Relaxed structures from a DFT study of the aqueous cleavage of the Si-O bond of Si(OH)3-OH by water (helped by F⁻); 3 further explicit waters

They can include metastable forms and fragments. Learned potentials proposed many of the starting structures.

The reactants' complex (1 F, 12 H, 8 O and 1 Si atoms, charge -1, singlet), relaxed in B3LYP-D4 in a continuum of water:
22
pbc="F F F"
O 1.092 0.012 -2.102
Si 0.808 -1.46 -1.471
O 1.496 -2.479 -2.56
O 1.553 -1.687 -0.027
O -0.787 -1.81 -1.357
O -2.029 -0.749 0.771
F 0.157 2.059 -0.942
O -2.346 1.715 -0.389
O 0.405 -0.437 2.089
O 1.032 2.099 1.48
H 0.714 0.827 -1.641
H 1.458 -3.428 -2.373
H 1.16 -1.273 0.783
H -1.288 -1.452 -0.57
H -2.204 0.16 0.421
H -1.25 -0.642 1.361
H -2.611 2.433 0.205
H -1.389 1.897 -0.612
H 0.672 0.515 1.958
H 0.636 -0.664 3.002
H 0.732 2.117 0.523
H 1.989 2.247 1.451

The products' complex (1 F, 12 H, 8 O and 1 Si atoms, charge -1, singlet), relaxed in B3LYP-D4 in a continuum of water:
22
pbc="F F F"
O 1.883 -0.029 1.346
Si 2.141 0.221 -0.24
O 1.508 1.632 -0.777
O 3.778 0.309 -0.347
O -1.137 1.582 -1.216
O -1.766 -2.07 0.853
F -0.485 -0.289 2.201
O 1.633 -1.031 -1.169
O -1.868 1.756 1.431
O -1.046 -1.178 -1.572
H 0.937 -0.134 1.684
H 0.529 1.66 -0.969
H -1.433 -1.702 -2.29
H -1.325 0.992 1.778
H -1.256 -1.415 1.416
H -1.372 -1.581 -0.72
H 0.667 -1.114 -1.373
H -1.232 0.624 -1.416
H -1.462 1.678 -0.286
H -1.477 2.548 1.829
H 4.164 0.474 -1.22
H -1.381 -2.936 1.055

An intermediate (1 F, 12 H, 8 O and 1 Si atoms, charge -1, singlet), relaxed in B3LYP-D4 in a continuum of water:
22
pbc="F F F"
O -0.195 1.443 1.622
Si 1.006 0.624 0.496
O 0.564 -0.847 1.201
O 2.108 -0.181 -0.605
O 0.124 1.234 -0.811
O 2.185 1.589 1.206
F -2.483 0.914 1.765
O -1.211 -2.23 -0.533
O -2.5 0.244 -0.882
O 0.835 -1.803 -2.469
H -0.102 2.407 1.658
H 0.027 -0.764 2.003
H 2.732 -0.78 -0.172
H -1.398 1.166 1.691
H 3.052 1.494 0.787
H 0.513 1 -1.667
H -0.568 -1.88 0.122
H -1.783 -1.448 -0.709
H -1.609 0.647 -0.982
H -2.707 0.442 0.057
H 0.06 -2.048 -1.919
H 1.351 -1.222 -1.861

An intermediate (1 F, 12 H, 8 O and 1 Si atoms, charge -1, singlet), relaxed in B3LYP-D4 in a continuum of water:
22
pbc="F F F"
O 1.486 2.24 -0.683
Si 1.631 0.568 -0.61
O 1.668 -0.329 -2.026
O 1.308 -0.16 0.842
O -0.296 0.644 -1.033
O -2.072 -2.28 1.229
F -0.943 -0.192 2.185
O 3.352 0.509 -0.435
O -1.816 1.79 0.84
O -1.466 -1.726 -1.345
H 2.334 2.684 -0.543
H 2.557 -0.661 -2.217
H -1.727 -1.992 -0.423
H -1.522 1.062 1.467
H -1.628 -1.484 1.653
H -2.297 -1.663 -1.839
H 3.661 0.679 0.465
H -0.74 -0.244 -1.166
H -0.863 1.154 -0.386
H -1.441 2.609 1.197
H 0.408 -0.158 1.26
H -1.594 -3.052 1.567
